First-principles data

Task: estimate the DFT-r2SCAN result for Ba2NiO5Pd (space group P-1).
Answer: volume 16.0 Å³ per atom

Q: What does the RPA on formation and cohesion (on r²SCAN's orbitals) give for ZrTi3C2 (space group P-3m1) (remark: from hcp Zr and hcp Ti)?
A: The formation energy by the RPA is -0.63 eV per atom.